Q: What does DFT (LDA) give for monoclinic Sr2Pb2BiAs2Cl3 (Cm) (remark: doubtful: it includes the strain energy of another functional's geometry)?
A: The formation energy referenced to the Cm phases of Sr2Pb2As3Cl3 and Sr2Pb2Bi3Cl3 is -1.554 meV/atom.